[r²SCAN on HSE06 geometries] w-aluminium nitride, yttrium-vacancy pair (YAl–VN), charge -2, spin 1/2, about Cs symmetry, nucleus: N with 4 Al at 1.88 to 1.90 Å, 6.43 Å from the atom with the most spin, mean of 2 alike: quadrupole coupling eQVzz/h of ¹⁴N = -0.14 MHz, net spin on the atom (in its Voronoi cell) = 0.004 electrons
[r²SCAN on HSE06 geometries] h-boron nitride, magnesium-nitrogen pair (MgB–NB), at the measured lattice, charge +2, spin 1/2, about C1 symmetry, nucleus: N with 3 B at 1.43 to 1.45 Å, 2.4 Å from the atom with the most spin: quadrupole coupling eQVzz/h of ¹⁴N = 0.27 MHz, net spin on the atom (in its Voronoi cell) = 0.047 electrons
[HSE06] sinoite (disilicon dinitride oxide), aluminum-nitrogen pair (AlSi–NO), charge 0, spin 1, about C1 symmetry, nucleus: N with 2 Si at 1.69 Å and 1 Al at 1.79 Å, 2.89 Å from the atom with the most spin, mean of 2 alike (remark: the sign means little, as η is near 1): quadrupole coupling eQVzz/h of ¹⁴N = -1.31 MHz, field-gradient asymmetry η = 0.97
[r²SCAN on HSE06 geometries] β-Si3N4 (space group P63/m), Ge on Si's site next to Mg on Si's site, charge -1, spin 1/2, about Cs symmetry, nucleus: N with 1 Si at 1.73 Å, 1 Ge at 1.82 Å and 1 Mg at 2.00 Å, with the most spin (remark: the sign means little, as η is near 1): quadrupole coupling eQVzz/h of ¹⁴N = 4.16 MHz
[r²SCAN on HSE06 geometries] HfZrO4 (hafnium zirconate) (space group Pc), nitrogen-nitrogen pair (NO–NO), polar orthorhombic phase, Hf and Zr in alternate (001) planes, charge -1, spin 1/2, on the O site with 2 Hf and 1 Zr at a mean 2.11 Å and the O site with 2 Hf and 2 Zr at a mean 2.19 Å, about C1 symmetry, nucleus: N with 2 Zr at 2.09 to 2.20 Å and 2 Hf at 2.11 to 2.18 Å, part of the defect, 2.84 Å from the atom with the most spin (remark: this charge is never the stable one): quadrupole coupling eQVzz/h of ¹⁴N = -1.03 MHz, net spin on the atom (in its Voronoi cell) = 0.073 electrons
[PBEsol on HSE06 geometries] wurtzite gallium(III) nitride (space group P6_3mc), cadmium-cadmium pair (CdGa–CdGa), charge -1, spin 1/2, about Cs symmetry, nucleus: N with 3 Ga at 1.90 to 1.92 Å and 1 Cd at 2.17 Å, 3.32 Å from the atom with the most spin (remark: the sign means little, as η is near 1): quadrupole coupling eQVzz/h of ¹⁴N = 0.26 MHz